{"formula": "Zn4Cu4Au", "sg": "I4/mmm", "xc": "v2-sregTM", "electronic density of states near the Fermi level (within about 0.4 eV) [states/eV per atom]": 0.273}
{"formula": "HgTl2Br4", "sg": "C2/m", "case": "(001) slab, 7.4 Å film", "xc": "LDA", "remark": "doubtful: it includes the strain energy of another functional's geometry", "specific surface energy [J m-2]": 0.12}
{"formula": "VWNbTaS8", "sg": "Pmm2", "xc": "HSE06+D3(BJ)", "remark": "doubtful: it includes the strain energy of another functional's geometry", "ΔEf [eV per atom]": -1.17}
{"formula": "Sc7CoCl12", "sg": "R-3", "case": "neutral Co-on-Cl antisite (site 1 of 2), 40-atom cell", "xc": "PBEsol", "calculated ε(lowest unoccupied) − ε(highest occupied) [eV]": 0.000}
{"formula": "HfLa4As5", "sg": "I4", "case": "(100) slab, 9.4 Å film", "xc": "PET-OMat-S (machine-learned potential)", "specific surface energy [J m-2]": 0.81}
{"formula": "Zn3MgSe3Te", "sg": "R3m", "xc": "optB86b-vdW", "remark": "doubtful: it includes the strain energy of another functional's geometry", "ΔEf [eV per atom]": -0.73}
{"formula": "Sr2CdO3", "sg": "Immm", "xc": "r2SCAN", "unit-cell parameter a [angstrom]": 3.536, "unit-cell parameter b [angstrom]": 5.059, "cell parameter along the c axis [angstrom]": 10.51}
{"formula": "SrFeRuO6", "sg": "P312", "xc": "PBEsol", "remark": "doubtful", "atomic volume [Å3/atom]": 12.8}
{"formula": "GaCuZr", "sg": "F-43m", "case": "(110) slab, 8.4 Å film", "xc": "r2SCAN+rVV10", "specific surface energy [J m-2]": 2.31}
{"formula": "Al2AsSb", "sg": "R-3m", "case": "(010) slab, 5.7 Å film", "xc": "BEEF-vdW", "electronic density of states near the Fermi level (within about 0.2 eV) [states/eV per atom]": 0.720}
{"formula": "langasite-type Sr3Fe3Si2NbO14", "case": "Al-for-Si substitution (AlSi), 1 in 6", "xc": "r2SCAN", "remark": "not the ground state", "unit-cell parameter a [angstrom]": 8.309, "cell parameter along the c axis [angstrom]": 5.145, "average bond length at the dopant site (4 nearest neighbors) [angstrom]": 1.763, "atomic volume change ΔΩ/Ω0 [%]": -0.105}
{"formula": "Cu9ScCa2", "sg": "C2/m", "xc": "vdW-DF2", "calculated energy gap [eV]": 0.00}
{"formula": "Sr2Bi2O2Se3", "sg": "C2/m", "case": "(010) surface, 6.1 Å film", "xc": "rev-vdW-DF2", "work function φ [eV]": 3.76}
{"formula": "SnGe7SeTe7", "sg": "P1", "xc": "PBEsol", "unit-cell parameter a [angstrom]": 4.166, "unit-cell parameter b [angstrom]": 7.378, "cell parameter along the c axis [angstrom]": 14.46}
{"formula": "Pb2CdSeTe2", "sg": "P3m1", "case": "(11-20) surface, 10.9 Å film", "xc": "HSE06", "mean nearest-neighbour distance [angstrom]": 2.849, "film thickness measured between the outermost atomic centers [angstrom]": 9.534, "min. internuclear distance [angstrom]": 2.610}
{"formula": "AlAgGeO4", "sg": "I-4", "case": "Pb-for-Al substitution (PbAl), 1 in 5", "xc": "TASK", "total magnetization of the cell [μ_B]": 0.989, "highest spin moment of any atom [μ_B]": 0.186}